Calculated properties

PBE predicts that Nb₂W₂SSe₇ (space group Pm) ((001) in-plane biaxial strain of +2%, no out-of-plane cell relaxation) has a computed energy gap of 0.00 eV. HSE06@PBE predicts that AlBNP (space group P6̄m2) (P = 1 GPa) has a computed energy gap of 1.18 eV. LDA predicts that SbB₅N₆ (space group Cm) (with the lattice vectors of AlB₅N₆) has a computed energy gap of 1.83 eV. HSE06 gives TlCuMnN2 (space group P-4m2) a computed energy gap of 0.00 eV. PBE predicts that ZrTiCr₂Fe₂ (space group Amm2) (biaxially strained by -3% in the (010) plane) has a computed energy gap of 0.00 eV. HSE06@PBE gives Cd₂ZnS₃ (space group P3m1) a computed energy gap of 2.08 eV. r²SCAN0 predicts that Al₂GaNP₂ (space group P3m1) has a computed energy gap of 1.09 eV. GW (G0W0 from PBE) predicts that h-BN (space group P6₃/mmc) has a computed energy gap of 5.11 eV. In experiments on it, the band gap is 6.4 eV (hexagonal, approximate). PBE gives Ag₃CuAl₈ (space group C222) (biaxially strained by +0.8% in the (001) plane) a computed energy gap of 0.00 eV. PBEsol gives In₂GeSiO₇ (space group Cm) ((001) in-plane biaxial strain of +3.6%, no out-of-plane cell relaxation) a computed energy gap of 1.80 eV. GW (G0W0 from PBEsol) predicts that LiBiO₃ (space group R3̄) has a computed energy gap of 2.21 eV. In the lab, LiBiO3 (Pccn) shows an optical gap of 1.8 eV (diffuse reflectance). PBE0 predicts that ordered In₀.₅Sc₀.₅N (space group P3m1) has a computed energy gap of 3.20 eV. GW (G0W0 from PBE) predicts that ordered Al₀.₅Ga₀.₅N (space group P3m1) (biaxially strained by -2% in the (112̄0) plane) has a computed energy gap of 4.48 eV. GW (G0W0 from PBE) gives wurtzite LiF (space group P63mc) (+2% biaxial strain in the (11-20) plane, other dimensions held) a computed energy gap of 11.82 eV. When unstrained LiF (Fm-3m) is measured, the band gap is 13.6 eV (direct). HSE06 predicts that ordered PbS₀.₇₅Se₀.₂₅ (space group Imma) has a computed energy gap of 0.71 eV. LDA predicts that WMoSe₂Te₂ (space group P3m1) (uniaxial strain ∥ [112̄0]: +1.5%) has a computed energy gap of 0.47 eV.